Calculated properties

| formula | case | method | remark | Bader charge of Al (ground state) [e] | Bader charge of Al (with the core hole, counting its charge) [e] |
|---|---|---|---|---|---|
| amorphous Al<sub>2</sub>O<sub>3</sub> surface with OH at an areal density of 7.2 nm⁻² | surface Al atom (bonded to 5 O, and to N of the adsorbate; 1.9 Å below the adsorbate-free surface's top heavy atom) beside intact adsorbed HNMe2, adsorbate coverage of 0.90 per nm² | r²SCAN on r²SCAN+rVV10 geometries | one small patch, and a learned potential made the glass; the surface is metastable, as it has a lower form | 2.51 | 2.92 |